Simulation summary

Al$_2$Ga in C2/c, No. 15, (001) facet, slab thickness = 6.9 Å
functional: DFT (PBEsol)
remark: doubtful
average DOS within approximately ±0.2 eV of the Fermi level: 0.322 states/eV per atom

Ga$_2$Y in P6/mmm, No. 191, (11-20) facet, slab thickness = 8.5 Å
functional: optB88-vdW
average DOS within approximately ±0.2 eV of the Fermi level: 0.743 states/eV per atom

hafnium disilicide, (110) film, t ≈ 11 Å, outermost Hf atoms replaced with Ti
functional: DFT (PBE)
remark: doubtful
average DOS within approximately ±0.2 eV of the Fermi level: 0.355 states/eV per atom

Rh in Fm-3m, (001) surface, 17.2 Å film
functional: DFT-LDA
average DOS within approximately ±0.2 eV of the Fermi level: 1.472 states/eV per atom

Mn$_2$CrSe$_3$ in Immm, No. 71, (100) facet, slab thickness = 7.4 Å
functional: DFT (PBEsol)
average DOS within approximately ±0.2 eV of the Fermi level: 0.584 states/eV per atom
spin polarization around the Fermi energy: 2.59 %
highest spin moment of any atom: 4.091 μB

MgLu, (11-20) film, about 10 Å thick, with Sc for the outermost Lu
functional: DFT (PBEsol)
average DOS within approximately ±0.2 eV of the Fermi level: 1.589 states/eV per atom

platinum digermanide in Pnnm, No. 58, (010) facet, slab thickness = 6.2 Å
functional: DFT (PBE)
average DOS within approximately ±0.2 eV of the Fermi level: 0.519 states/eV per atom

PtCoFe$_2$ in Cmcm, No. 63, (001) facet, slab thickness = 6.1 Å
functional: WC
average DOS within approximately ±0.2 eV of the Fermi level: 0.805 states/eV per atom
spin polarization around the Fermi energy: -59.61 %
highest spin moment of any atom: 3.164 μB

Sn$_6$Cu$_2$Au$_3$Co in P-3m1, No. 164, (10-10) facet, slab thickness = 3.6 Å
functional: DFT (PBEsol)
average DOS within approximately ±0.2 eV of the Fermi level: 0.661 states/eV per atom

Si$_2$CGe in R3m, No. 160
functional: DFT (PBE)
average DOS within approximately ±0.2 eV of the Fermi level: 0.215 states/eV per atom

TaW2Si6 in Fmmm, (001) surface, 13.8 Å film
functional: DFT-LDA
average DOS within approximately ±0.2 eV of the Fermi level: 0.479 states/eV per atom

TaVC$_2$ in P4/mmm, No. 123
functional: DFT (PBEsol)
average DOS within approximately ±0.2 eV of the Fermi level: 0.491 states/eV per atom
average band velocity magnitude at E$_F$: 5.310 10⁵ m/s
VRH shear modulus G: 228.8 GPa
Young's modulus E in the Hill approximation: 557.0 GPa
elastic stiffness coefficient c$_{11}$: 632.6 GPa
elastic stiffness coefficient c$_{12}$: 235.4 GPa

WNbSi$_4$ in Cmmm, No. 65
functional: DFT (PBE)
average DOS within approximately ±0.2 eV of the Fermi level: 0.254 states/eV per atom

fluorite-type lutetium dihydride, (110) facet, slab thickness = 7.1 Å
functional: revPBE+D3(BJ)
average DOS within approximately ±0.2 eV of the Fermi level: 0.253 states/eV per atom

MoSi2-type Hf2Cu in I4/mmm, (110) surface, 11.0 Å film
functional: DFT-LDA
average DOS within approximately ±0.2 eV of the Fermi level: 0.917 states/eV per atom

ZnZrHf, (110) film, with a thickness of about 9 Å
functional: DFT-LDA
average DOS within approximately ±0.2 eV of the Fermi level: 1.051 states/eV per atom

Hf4CN3 in R-3m
functional: DFT (PBEsol)
average DOS within approximately ±0.2 eV of the Fermi level: 0.266 states/eV per atom

covellite copper monosulfide, (0001) facet, slab thickness = 13.7 Å
functional: DFT (PBE)
average DOS within approximately ±0.2 eV of the Fermi level: 0.240 states/eV per atom

copper(II) telluride in Fm-3m, No. 225, (110) facet, slab thickness = 9.5 Å
functional: DFT (PBEsol)
average DOS within approximately ±0.2 eV of the Fermi level: 0.469 states/eV per atom

Ga$_2$GeTe in R3m, No. 160, (11-20) facet, slab thickness = 6.2 Å
functional: DFT-LDA
remark: doubtful
average DOS within approximately ±0.2 eV of the Fermi level: 0.150 states/eV per atom

1T-TiSe2 in P-3m1, sheet, 5 layers
functional: vdW-DF
average DOS within approximately ±0.2 eV of the Fermi level: 0.279 states/eV per atom

NiAs-type BiRh, (10-10) facet, slab thickness = 14.5 Å
functional: PW91
average DOS within approximately ±0.2 eV of the Fermi level: 0.645 states/eV per atom

NiPtGeSi in P2$_1$/m, No. 11
functional: DFT (PBEsol)
average DOS within approximately ±0.2 eV of the Fermi level: 0.372 states/eV per atom

Ga$_4$Sr in I4/mmm, No. 139, (100) facet, slab thickness = 8.8 Å
functional: PBE+D3(BJ)
remark: doubtful
average DOS within approximately ±0.2 eV of the Fermi level: 0.385 states/eV per atom